[MACE-MPA-0 (machine-learned potential)] K3CeSb2S8 (P2_1/c): B_0 = 11 GPa
[r2SCAN meta-GGA] LuGaSn2 (P4/nmm): B_0 = 66 GPa
[DFT (PBEsol)] MgTiGa2 (P4/mmm): B_0 = 93 GPa
[PET-OMAD-S (machine-learned potential)] ScAuAg (P4/mmm): B_0 = 114 GPa